DFT results

Hf2MoCu (space group P4/mmm), on the lattice of Hf2MoPt by DFT-r2SCAN -> product of resistivity and electron mean free path in the ab plane 8.470 10⁻¹⁶ Ω m², ρλ figure of merit for c-axis transport 9.654 10⁻¹⁶ Ω m²